Computed values

compound; system; method; remark; result
the reaction AlCl3* → AlCl2* + Cl* on Al/Ni-terminated NiAl(110) precovered with 7.5 Cl per nm²; 0.94 nm² cell; r2SCAN+rVV10//rev-vdW-DF2; "the same calculation in rev-vdW-DF2 missed its lab check on clean surfaces' barriers; the layer rearranges into a higher form than its reference, and a lower one may exist; an adsorbed state may be short-lived; the barrier may be too high, as the path starts above the reactants' lowest state; the saddle has no imaginary mode on a rigid slab"; barrier height from the adsorbed reactant to the transition state 0.84 eV
transfer of one Cl atom from adsorbed cyclo[CH(SiCl₃)CHCHCHCH] to the surface, giving cyclo[CH(SiCl₂)CHCHCHCH]*, on the silicon-terminated (111) facet of CoSi₂; -; optB88-vdW//rev-vdW-DF2; the same calculation in rev-vdW-DF2 missed its lab check; "barrier height from the adsorbed reactant to the transition state 1.25 eV; E_TS relative to the gas-phase reactant 0.39 eV"
the reaction N2H4* → 2 NH2* on Mo(110) precovered with 10.7 O per nm²; 1.12 nm² cell; RPBE//rev-vdW-DF2; the layer has a lower arrangement that the search missed; "barrier height from the adsorbed reactant to the transition state 0.89 eV; activation barrier for the back reaction starting from separately adsorbed products 3.10 eV; transition-state destabilization relative to the clean surface, both energies referenced to the gas (positive = less stable) 0.59 eV"
*CH₃CH → *CH₃C + *H over Ru(101̄5); -; optB88-vdW//rev-vdW-DF2; the same calculation in rev-vdW-DF2 missed its lab check; barrier height from the adsorbed reactant to the transition state 0.33 eV
*CH₃NCH → *CH₃NC + *H on the Al/Rh-terminated RhAl(110) facet; -; rev-vdW-DF2; "this method missed its lab check; a much lower path may exist"; barrier height from the adsorbed reactant to the transition state 1.09 eV
SiO* dissociation to O* + Si* over Si-terminated NiSi₂(111); -; optB88-vdW//rev-vdW-DF2; the same calculation in rev-vdW-DF2 missed its lab check; "barrier height from the adsorbed reactant to the transition state 1.55 eV; E_TS relative to the gas-phase reactant -0.99 eV"
*CH₃N → *CH₂N + *H on the Al/Sc-terminated Al₃Sc(111) facet; -; r2SCAN+rVV10//rev-vdW-DF2; the same calculation in rev-vdW-DF2 missed its lab check; barrier height from the adsorbed reactant to the transition state 1.02 eV
the reaction W(CH3)Br* → W(CH3)* + Br* on W(110); -; r2SCAN+rVV10//rev-vdW-DF2; the same calculation in rev-vdW-DF2 missed its lab check; barrier height from the adsorbed reactant to the transition state 0.50 eV